## regular Si–O bond near the SiO₂/4H-SiC interface on the polar faces, model 3, 0.2 Å into the amorphous SiO2 from interface 1, the Si face, (0001), of 4H-SiC against SiO2, total charge 0, reaction: Si-O + H2 → Si-H + H-O
RPBE + transition-state theory with a kT/h prefactor results
remark: one path at one site in one model; not checked against measurements
log10(kf/s⁻¹) with zero-point energy correction at 125 °C: -12.0
log10(kf/s⁻¹) with zero-point energy correction at 400 °C: -1.6
decadic logarithm of the ZPVE-corrected rate constant of the reverse reaction in s⁻¹ at 125 °C: -9.4
decadic logarithm of the ZPVE-corrected rate constant of the reverse reaction in s⁻¹ at 400 °C: -0.1